Calculations on an O atom (bonded to 4 Ga; 3.22 Å from the defect) at interstitial H (charge -1; as a hydroxyl; nearest metals Ga at 2.6 Å, In at 2.7 Å, Ga at 2.8 Å, Ga at 3.1 Å and Ga at 3.2 Å) in In-Ga-O in the amorphous phase (In:Ga at. ratio 1:5) with HSE06 on r2SCAN geometries (remark: such values missed their lab check; a learned potential made the glass; metals trap two of the electrons, and in HSE06 such forms are almost never as stable as charge +1; includes a lasting rearrangement of the glass) yield a quadrupole coupling C_Q of ¹⁷O of 3.41 MHz.
Calculations on an O atom (bonded to 3 Ga at 1.84 to 2.10 Å) in Ga-Zn-O in the amorphous phase (Ga:Zn at. ratio 5:1) (defect-free, quenched sample 7) with DFT (r2SCAN) (remark: such values missed their lab check; a learned potential made the glass) yield a quadrupole coupling C_Q of ¹⁷O of 6.56 MHz and a field-gradient asymmetry η of 0.31.
With HSE06 on r2SCAN geometries, we obtain for an O atom (bonded to 1 In and 2 Ga; 2.89 Å from the defect) at an O vacancy with one H 3.8 Å away (charge -1; as H on metal; the missing O was bonded to 3 Ga; the metals nearest to the vacant site are Ga at 1.4 Å, In at 2.1 Å, Zn at 2.4 Å, Ga at 3.3 Å and Ga at 3.4 Å) in amorphous In-Ga-Zn-O (In:Ga:Zn = 1:3:2) (remark: such values missed their lab check; a learned potential made the glass; metals trap two of the electrons, and in HSE06 such forms are almost never as stable as charge +1) a quadrupole coupling C_Q of ¹⁷O of -5.70 MHz.
With HSE06 on r2SCAN geometries, we obtain for an O atom (bonded to 1 In, 1 Ga and 2 Zn; 2.96 Å from the defect) at an O vacancy holding one H (charge -1; as H on metal; the missing O was bonded to 1 In and 2 Ga; nearest metals Ga at 1.7 Å, Ga at 1.8 Å, In at 2.4 Å, Zn at 2.8 Å and Zn at 3.2 Å) in amorphous InGaZnO4 (remark: such values missed their lab check; a learned potential made the glass; metals trap two of the electrons, and in HSE06 such forms are almost never as stable as charge +1) a quadrupole coupling C_Q of ¹⁷O of -1.95 MHz.
With DFT (r2SCAN), we obtain for an O atom (bonded to 4 In at 2.14 to 2.29 Å) in amorphous In-Zn oxide (In:Zn = 5:1) (defect-free, quenched sample 7) (remark: such values missed their lab check; a learned potential made the glass) a quadrupole coupling C_Q of ¹⁷O of -1.08 MHz and a field-gradient asymmetry η of 0.72.
With LAK on r2SCAN geometries, we obtain for an O atom (bonded to 1 In, 1 Ga and 2 Zn; 3.89 Å from the defect) at an O vacancy with one H 3.6 Å away (charge -1; as H on metal; the missing O was bonded to 4 Zn; the metals nearest to the vacant site are Zn at 1.6 Å, In at 1.6 Å, Zn at 1.9 Å, Zn at 3.3 Å and Zn at 3.5 Å) in amorphous In-Ga-Zn oxide (In:Ga:Zn = 1:3:6) (remark: such values missed their lab check; a learned potential made the glass; metals trap two of the electrons, and in HSE06 such forms are almost never as stable as charge +1) a quadrupole coupling C_Q of ¹⁷O of -3.15 MHz.
With DFT (r2SCAN), we obtain for an O atom (bonded to 1 In and 3 Zn; 2.56 Å from the defect) at interstitial H (charge -1; as H on metal; nearest metals Zn at 2.0 Å, In at 2.0 Å, Zn at 2.0 Å, Zn at 2.3 Å and Zn at 3.1 Å) in In-Zn-O in the amorphous phase (In:Zn at. ratio 2:1) (remark: such values missed their lab check; a learned potential made the glass; it may ionize in a larger cell; usually not the lowest form at this charge) a quadrupole coupling C_Q of ¹⁷O of 1.65 MHz and a field-gradient asymmetry η of 0.69.
With LAK on r2SCAN geometries, we obtain for an O atom (bonded to 1 Ga and 2 Zn; 2.66 Å from the defect) at an O vacancy holding one H (charge -1; as H on metal; the missing O was bonded to 2 Ga and 1 Zn; nearest metals Ga at 1.5 Å, Ga at 1.5 Å, Zn at 2.1 Å, Zn at 3.5 Å and Zn at 3.6 Å) in amorphous In-Ga-Zn-O (In:Ga:Zn = 1:4:1) (remark: such values missed their lab check; a learned potential made the glass; metals trap two of the electrons, and in HSE06 such forms are almost never as stable as charge +1) a quadrupole coupling C_Q of ¹⁷O of 2.79 MHz.
With LAK on r2SCAN geometries, we obtain for an O atom (bonded to 1 In, 1 Ga and 1 Zn; 2.89 Å from the defect) at an O vacancy (charge 0; the missing O was bonded to 1 In and 3 Zn; nearest metals Zn at 1.5 Å, Zn at 1.6 Å, Zn at 1.6 Å, In at 2.4 Å and Zn at 3.6 Å) in amorphous In-Ga-Zn-O (In:Ga:Zn = 1:1:4) (remark: such values missed their lab check; a learned potential made the glass) a quadrupole coupling C_Q of ¹⁷O of 4.13 MHz.
Calculations on an O atom (bonded to 1 In and 3 Ga; 3.86 Å from the defect) at interstitial H (charge -1; as a hydroxyl; nearest metals Ga at 2.5 Å, Ga at 2.5 Å, Ga at 2.8 Å, In at 2.8 Å and In at 3.0 Å) in amorphous In-Ga-Zn oxide (In:Ga:Zn = 1:2:1) with HSE06 on r2SCAN geometries (remark: such values missed their lab check; a learned potential made the glass; it may ionize in a larger cell; metals trap two of the electrons, and in HSE06 such forms are almost never as stable as charge +1; includes a lasting rearrangement of the glass; the sign means little, as η is near 1) yield a quadrupole coupling C_Q of ¹⁷O of -1.53 MHz.
Calculations on an O atom (bonded to 2 In and 2 Zn; 3.98 Å from the defect) at an O vacancy holding one H (charge +1; as H on metal; the missing O was bonded to 2 In and 1 Ga; nearest metals In at 2.0 Å, Ga at 2.0 Å, In at 2.1 Å, Ga at 3.2 Å and Zn at 3.6 Å) in amorphous In-Ga-Zn oxide (In:Ga:Zn = 2:1:2) with DFT (r2SCAN) (remark: such values missed their lab check; a learned potential made the glass; includes a lasting rearrangement of the glass) yield a quadrupole coupling C_Q of ¹⁷O of 2.97 MHz and a field-gradient asymmetry η of 0.45.
With HSE06 on r2SCAN geometries, we obtain for an O atom (bonded to 3 In; 3.91 Å from the defect) at an O vacancy holding one H (charge -1; as H on metal; the missing O was bonded to 2 In and 2 Zn; nearest metals Zn at 1.7 Å, In at 2.2 Å, Zn at 2.3 Å, In at 2.6 Å and Zn at 3.7 Å) in amorphous In-Ga-Zn-O (In:Ga:Zn = 3:1:1) (remark: such values missed their lab check; a learned potential made the glass; it may ionize in a larger cell; metals trap two of the electrons, and in HSE06 such forms are almost never as stable as charge +1) a quadrupole coupling C_Q of ¹⁷O of 4.48 MHz.
Calculations on an O atom (bonded to 1 In and 2 Ga at 1.81 to 2.20 Å) (the lower in coupling of 2 such) in In-Ga-O in the amorphous phase (In:Ga at. ratio 1:2) (defect-free, quenched sample 6) with DFT (r2SCAN) (remark: such values missed their lab check; a learned potential made the glass) yield a quadrupole coupling C_Q of ¹⁷O of 5.08 MHz and a field-gradient asymmetry η of 0.89.
Calculations on an O atom (bonded to 1 Ga and 3 Zn; 2.90 Å from the defect) at an O vacancy holding one H (charge +1; as H on metal; the missing O was bonded to 1 Ga and 2 Zn; nearest metals Ga at 1.7 Å, Zn at 1.9 Å, Zn at 2.1 Å, Ga at 3.2 Å and Zn at 3.2 Å) in Ga-Zn-O in the amorphous phase (Ga:Zn at. ratio 1:5) with DFT (r2SCAN) (remark: such values missed their lab check; a learned potential made the glass) yield a quadrupole coupling C_Q of ¹⁷O of -1.98 MHz and a field-gradient asymmetry η of 0.53.
With HSE06 on r2SCAN geometries, we obtain for an O atom (bonded to 2 In and 1 Ga; 3.77 Å from the defect) at interstitial H (charge -1; as H on metal; nearest metals Zn at 1.7 Å, Ga at 1.8 Å, In at 2.6 Å, Ga at 3.0 Å and Zn at 3.0 Å) in amorphous In-Ga-Zn-O (In:Ga:Zn = 2:1:3) (remark: such values missed their lab check; a learned potential made the glass; usually not the lowest form at this charge) a quadrupole coupling C_Q of ¹⁷O of 5.17 MHz.
Calculations on an O atom (bonded to 4 In at 2.07 to 2.30 Å) in amorphous In-Ga-Zn-O (In:Ga:Zn = 3:2:1) (defect-free, quenched sample 6) with DFT (r2SCAN) (remark: such values missed their lab check; a learned potential made the glass) yield a quadrupole coupling C_Q of ¹⁷O of -1.61 MHz and a field-gradient asymmetry η of 0.58.
With DFT (r2SCAN), we obtain for an O atom (neighbours Zn at 1.93 Å (which has 3 O), Zn at 1.94 Å (4 O), Zn at 2.01 Å (4 O), Zn at 2.13 Å (4 O); 1.95 Å from the defect) at an O vacancy (charge +2; the missing O was bonded to 4 Zn; nearest metals Zn at 2.1 Å, Zn at 2.4 Å, Zn at 2.5 Å, Zn at 3.1 Å and Zn at 3.2 Å) in In-Zn-O in the amorphous phase (In:Zn at. ratio 1:5) (remark: such values missed their lab check; a learned potential made the glass; includes a lasting rearrangement of the glass; the sign means little, as η is near 1) a quadrupole coupling C_Q of ¹⁷O of 1.69 MHz and a field-gradient asymmetry η of 0.95.
With DFT (r2SCAN), we obtain for an O atom (bonded to 1 In, 1 Ga and 1 Zn; 2.89 Å from the defect) (the higher in coupling of 2 such) at an O vacancy (charge 0; the missing O was bonded to 4 Zn; nearest metals Zn at 1.6 Å, Zn at 1.6 Å, Zn at 1.7 Å, Zn at 2.1 Å and Ga at 3.5 Å) in amorphous In-Ga-Zn-O (In:Ga:Zn = 5:1:6) (remark: such values missed their lab check; a learned potential made the glass) a quadrupole coupling C_Q of ¹⁷O of 5.06 MHz and a field-gradient asymmetry η of 0.17.
With HSE06 on r2SCAN geometries, we obtain for an O atom (bonded to 3 In; 3.54 Å from the defect) at interstitial H (charge +1; as a hydroxyl; nearest metals In at 2.7 Å, In at 2.7 Å, In at 2.7 Å, In at 3.2 Å and In at 3.8 Å) in amorphous In2O3 (remark: such values missed their lab check; a learned potential made the glass; the structure isn't a minimum in HSE06) a quadrupole coupling C_Q of ¹⁷O of 6.07 MHz.
With DFT (r2SCAN), we obtain for an O atom (bonded to 2 In and 1 Ga at 1.87 to 2.19 Å) in In-Ga-O in the amorphous phase (In:Ga at. ratio 2:1) (defect-free, quenched sample 5) (remark: such values missed their lab check; a learned potential made the glass) a quadrupole coupling C_Q of ¹⁷O of 4.45 MHz and a field-gradient asymmetry η of 0.51.
Calculations on an O atom (bonded to 2 Ga and 1 Zn; 3.09 Å from the defect) at an O vacancy with one H 2.8 Å away (charge -1; as H on metal; the missing O was bonded to 3 Ga; the metals nearest to the vacant site are Ga at 1.5 Å, Ga at 1.6 Å, Ga at 2.5 Å, Zn at 3.3 Å and Zn at 3.7 Å) in amorphous Ga-Zn oxide (Ga:Zn = 1:2) with HSE06 on r2SCAN geometries (remark: such values missed their lab check; a learned potential made the glass; metals trap two of the electrons, and in HSE06 such forms are almost never as stable as charge +1; the sign means little, as η is near 1) yield a quadrupole coupling C_Q of ¹⁷O of 4.94 MHz.
Calculations on an O atom (bonded to 3 In; 2.70 Å from the defect) at interstitial H (charge -1; as a hydroxyl; nearest metals Ga at 2.6 Å, In at 2.7 Å, In at 2.9 Å, In at 2.9 Å and Ga at 2.9 Å) in amorphous In-Ga oxide (In:Ga = 1:1) with LAK on r2SCAN geometries (remark: such values missed their lab check; a learned potential made the glass; metals trap two of the electrons, and in HSE06 such forms are almost never as stable as charge +1) yield a quadrupole coupling C_Q of ¹⁷O of -3.54 MHz.
With DFT (r2SCAN), we obtain for an O atom (bonded to 2 In and 2 Ga at 1.88 to 2.26 Å) in amorphous In-Ga-Zn-O (In:Ga:Zn = 2:3:1) (defect-free, quenched sample 3) (remark: such values missed their lab check; a learned potential made the glass) a quadrupole coupling C_Q of ¹⁷O of 3.01 MHz and a field-gradient asymmetry η of 0.64.
With DFT (r2SCAN), we obtain for an O atom (bonded to 1 In, 1 Ga and 2 Zn; 3.15 Å from the defect) at interstitial H (charge -1; as H on metal; nearest metals Zn at 1.8 Å, Zn at 1.8 Å, Zn at 2.5 Å, Zn at 2.7 Å and In at 3.0 Å) in amorphous In-Ga-Zn-O (In:Ga:Zn = 1:1:2) (remark: such values missed their lab check; a learned potential made the glass; usually not the lowest form at this charge) a quadrupole coupling C_Q of ¹⁷O of 1.67 MHz and a field-gradient asymmetry η of 0.86.
With HSE06 on r2SCAN geometries, we obtain for an O atom (bonded to 2 Ga and 1 Zn; 3.17 Å from the defect) at an O vacancy holding one H (charge -1; as H on metal; the missing O was bonded to 2 Ga and 1 Zn; nearest metals Ga at 1.7 Å, Ga at 2.0 Å, Zn at 2.2 Å, Ga at 3.6 Å and Ga at 3.6 Å) in amorphous Ga-Zn oxide (Ga:Zn = 1:1) (remark: such values missed their lab check; a learned potential made the glass; metals trap two of the electrons) a quadrupole coupling C_Q of ¹⁷O of 4.64 MHz.
With LAK on r2SCAN geometries, we obtain for an O atom (bonded to 1 In and 2 Zn; to 2 In and 2 Zn without the defect; 2.80 Å from the defect) at an O vacancy holding one H (charge -1; as H on metal; the missing O was bonded to 3 In and 1 Zn; nearest metals Zn at 1.8 Å, In at 1.9 Å, Zn at 2.0 Å, In at 2.8 Å and In at 3.7 Å) in In-Zn-O in the amorphous phase (In:Zn at. ratio 1:3) (remark: such values missed their lab check; a learned potential made the glass; it may ionize in a larger cell; metals trap two of the electrons, and in HSE06 such forms are almost never as stable as charge +1; includes a lasting rearrangement of the glass) a quadrupole coupling C_Q of ¹⁷O of 3.68 MHz.
With HSE06 on r2SCAN geometries, we obtain for an O atom (bonded to 1 In and 3 Zn; 3.60 Å from the defect) at an O vacancy (charge 0; the missing O was bonded to 2 In and 1 Zn; nearest metals Zn at 1.6 Å, In at 1.7 Å, In at 1.8 Å, In at 3.3 Å and Zn at 3.6 Å) in In-Zn-O in the amorphous phase (In:Zn at. ratio 1:2) (remark: such values missed their lab check; a learned potential made the glass) a quadrupole coupling C_Q of ¹⁷O of 2.37 MHz.
With DFT (r2SCAN), we obtain for an O atom (bonded to 1 In and 2 Ga at 1.85 to 2.14 Å) in In-Ga-O in the amorphous phase (In:Ga at. ratio 3:1) (defect-free, quenched sample 7) (remark: such values missed their lab check; a learned potential made the glass) a quadrupole coupling C_Q of ¹⁷O of 5.22 MHz and a field-gradient asymmetry η of 0.49.
Calculations on an O atom (bonded to 2 In, 1 Ga and 1 Zn; 3.98 Å from the defect) at interstitial H (charge +1; as a hydroxyl; nearest metals Zn at 2.5 Å, In at 2.6 Å, Zn at 2.7 Å, Ga at 2.9 Å and Zn at 2.9 Å) in amorphous In-Ga-Zn oxide (In:Ga:Zn = 2:1:1) with DFT (r2SCAN) (remark: such values missed their lab check; a learned potential made the glass; includes a lasting rearrangement of the glass) yield a quadrupole coupling C_Q of ¹⁷O of 2.70 MHz and a field-gradient asymmetry η of 0.20.
With DFT (r2SCAN), we obtain for an O atom (bonded to 2 In and 1 Zn; to 3 In and 1 Zn without the defect; 3.50 Å from the defect) at an O vacancy (charge +2; the missing O was bonded to 2 In and 2 Zn; nearest metals Zn at 2.2 Å, In at 2.3 Å, In at 2.5 Å, Zn at 2.5 Å and In at 3.4 Å) in amorphous In-Ga-Zn-O (In:Ga:Zn = 10:1:1) (remark: such values missed their lab check; a learned potential made the glass) a quadrupole coupling C_Q of ¹⁷O of 4.04 MHz and a field-gradient asymmetry η of 0.10.
With DFT (r2SCAN), we obtain for an O atom (bonded to 2 In and 1 Ga at 1.87 to 2.10 Å) in amorphous In-Ga-Zn-O (In:Ga:Zn = 4:1:1) (defect-free, quenched sample 6) (remark: such values missed their lab check; a learned potential made the glass) a quadrupole coupling C_Q of ¹⁷O of 4.44 MHz and a field-gradient asymmetry η of 0.16.